First-principles data

Formula & Symmetry & Case & Theory & Smallest-magnitude principal value of the ¹⁴N hyperfine tensor [MHz] & Intermediate-magnitude principal value of the ¹⁴N hyperfine tensor [MHz] & ¹⁴N hyperfine A-tensor eigenvalue with the largest absolute value [MHz] & Core-polarization correction to the ¹⁴N Fermi-contact hyperfine coupling [MHz] \\
\hline
wurtzite aluminum nitride & P6₃mc, hexagonal & defect pair of aluminum-site hafnium and interstitial hydrogen, charge -1, spin 1/2, about C1 symmetry, nucleus: N with 4 Al at 1.86 to 1.91 Å, 3.62 Å from the atom with the most spin & DFT-HSE06 & 24.4 & 24.5 & 29.8 & -1.19 \\